First-principles data

According to MACE-MPA-0 (machine-learned potential), Pt3Si (space group Pm-3m) has a volume of 14.8 Å³ per atom. According to r²SCAN, Rb2CaMgSb2 (space group P-4m2) (+1% uniaxial strain along [001]) has a volume of 37.7 Å³ per atom.